Simulation summary

HSE06 ΔSCF on r2SCAN+rVV10 geometries gives a surface O atom (bonded to H, and to O of the adsorbate; accepting an H bond from O, donating an H bond to O; 0.1 Å above the adsorbate-free surface's top heavy atom) beside reacted atomic O (turned into HO2 (with OH from the slab, on Si)) on (0001) surface of α-quartz (SiO2) with 9.7 geminal silanol groups per nm² (surface coverage 0.70 nm⁻²) (remark: its lab check passed, but had no case like this; other products may be lower; less sure, as electrons probably drifted into a level that the hole pulls down) an O 1s core-level binding energy (CLBE, from the surface's pre-adsorption vacuum level, aligned to one measured peak) of 539.62 eV and an O 1s BE shift from the substrate signal of 1.64 eV.
HSE06 ΔSCF on r2SCAN+rVV10 geometries gives a surface O atom (bonded to 3 Hf, and to Hf of the adsorbate; 1.4 Å below the adsorbate-free surface's top heavy atom) beside the adsorbed product of the step O-H* + HfBr4 → O-HfBr3* + HBr on hydroxylated monoclinic HfO2(-111) surface (2.3 terminal OH/nm², 2.3 bridging OH/nm²) (surface coverage 0.76 nm⁻²) (remark: its lab check passed, but had no case like this; the product may have lower forms) an O 1s core-level binding energy (CLBE, from the surface's pre-adsorption vacuum level, aligned to one measured peak) of 535.17 eV and an O 1s BE shift from the substrate signal of -0.03 eV.
r2SCAN ΔSCF on r2SCAN+rVV10 geometries predicts that a surface O atom (bonded to 5 Al; 2.2 Å below the adsorbate-free surface's top heavy atom; one of 2 alike) beside reacted AlHMe2 (split into CH3Al (on O), H (on Al) and CH3 (on Al)) on clean α-Al2O3(0001) surface (surface coverage 0.73 nm⁻²) (remark: its lab check passed, but had no case like this; other products may be lower) has an O 1s core-level binding energy (CLBE, from the surface's pre-adsorption vacuum level, aligned to one measured peak) of 535.72 eV, an O 1s BE shift from the substrate signal of 0.38 eV, an initial-state O 1s chemical shift referenced to the substrate signal of 0.42 eV and a final-state contribution to the O 1s core-level shift relative to the substrate peak of -0.04 eV.